DFT results

| crystal | space group | functional | remark | mixing enthalpy with respect to I4/mmm Mn8Co and I4/mmm Cr8Co [meV/atom] |
|---|---|---|---|---|
| CoCrMn7 | Fmm2, #42 | MACE-MPA-0 (machine-learned potential) | doubtful: the cell and its end members may not have kept one structure | 29.46 |